## Ta2N (ditantalum nitride) (P-3m1), Al randomly substituted for Ta, Ta-site fraction 9%, overall site fraction 6.1/100
r2SCAN on PBEsol geometries results
rough share of the projected density of states at the Fermi level (on Ta): 94 %
rough share of the projected density of states at the Fermi level (on N): 6 %
rough share of the projected density of states at the Fermi level (on Al): 0.0 %